DFT results

monoclinic gallia, F(O)-O(i); r2SCAN (remark: F_O–O_i(0) has rearranged away from the named sites; F_O–O_i(-1) has rearranged away from the named sites); metastable (0/-) level relative to the valence band maximum 0.68 eV
m-hafnium dioxide, S(O)-O(i); HSE06 (remark: S_O–O_i(+2) has rearranged away from the named sites); metastable (3+/2+) level relative to the valence band maximum 0.78 eV; metastable (3+/2+) level's depth below the conduction band minimum 4.91 eV; metastable (2+/+) level relative to the valence band maximum 3.51 eV; metastable (2+/+) level's depth below the conduction band minimum 2.18 eV
wurtzite GaN (P63mc), Li on Ga's site next to P on N's site; HSE06 (remark: Li_Ga–P_N can rearrange into a lower defect); metastable (+/0) level relative to the valence band maximum 1.07 eV; metastable (+/0) level's depth below the conduction band minimum 2.12 eV; metastable (0/-) level relative to the valence band maximum 1.22 eV; metastable (0/-) level's depth below the conduction band minimum 1.97 eV
ordered Hf0.5Zr0.5O2 (Pc, #7), La(Hf)-Sr(Hf), an ordered alloy; r2SCAN (remark: the host may rearrange around La_Hf–Sr_Hf(-1)); metastable (-/2-) level relative to the valence band maximum 0.59 eV
monoclinic zirconium oxide, Hf(Zr)-N(O); HSE06; metastable (4+/3+) level relative to the valence band maximum 1.67 eV; metastable (4+/3+) level's depth below the conduction band minimum 3.54 eV; metastable (3+/2+) level relative to the valence band maximum 1.27 eV; metastable (3+/2+) level's depth below the conduction band minimum 3.94 eV; metastable (2+/+) level relative to the valence band maximum 2.20 eV; metastable (2+/+) level's depth below the conduction band minimum 3.01 eV
bixbyite indium sesquioxide, C(O)-Zr(In); PBE0; metastable (4+/3+) level relative to the valence band maximum 2.37 eV; metastable (+/0) level relative to the valence band maximum 2.83 eV
sapphire (aluminium oxide), H(i)-O(i); r2SCAN (remark: the host may rearrange around H_i–O_i(-3)); metastable (2-/3-) level relative to the valence band maximum 4.45 eV
CuAu-I ordered In0.5Ga0.5As, S(As)-V(As), an ordered alloy; r2SCAN; metastable (+/0) level relative to the valence band maximum 0.31 eV
alpha-quartz SiO2 (P3221), vacancy of O next to a vacancy of Si; HSE06 (remark: a lower state of v_O–v_Si(+2) may be missing; v_O–v_Si(+2) may not be converged); metastable (2+/+) level relative to the valence band maximum 2.35 eV; metastable (2+/+) level's depth below the conduction band minimum 5.44 eV
wurtzite AlN (P63mc), O on N's site next to O on N's site; HSE06; metastable (-/2-) level relative to the valence band maximum 5.43 eV; metastable (-/2-) level's depth below the conduction band minimum 0.16 eV